* TlVCl3 (space group P63/mmc): r2SCAN+U+rVV10 density 4.93 g/cm³, energy above competing phases -17 meV/atom
* HfCo6Ga6 (space group Immm): DFT (r2SCAN) formation energy -0.3 eV per atom
* SrOsB (space group P4/nmm): DFT (r2SCAN) density 6.62 g/cm³, cohesive energy 5.62 eV/atom, states at Fermi level 0.69 per eV per atom
* C2H11P2O2N (space group Cm): r2SCAN+D4 density 1.27 g/cm³, energy above competing phases 187 meV/atom
* NaNi(SO4)F (space group C2/c): r2SCAN+U largest atomic moment 1.72 μB, magnetisation 0.00 T, lead of parallel spins over the best other order -10 meV per magnetic atom
* Lu17Al15O48 (space group R-3): hybrid DFT (HSE06) calculated band gap 6.0 eV
* Na2Be3H8 (space group C2): DFT (r2SCAN) volume 11 Å³ per atom
* Rb2MnTiCl6 (space group C2/m): hybrid DFT (HSE06) magnetic moment 0.0 μB per atom